## amorphous multicomponent oxide with In, Ga and Zn cations in a mole ratio of 3:2:1, Ga atom (bonded to 4 O; 3.80 Å from the defect) at an O vacancy (charge 0; the missing O was bonded to 3 In; nearest metals In at 1.7 Å, In at 2.0 Å, In at 2.3 Å, Ga at 3.0 Å and Ga at 3.5 Å)
LAK on r2SCAN geometries results
remark: such values missed their lab check; a learned potential made the glass
⁷¹Ga QCC (C_Q): 14.8 MHz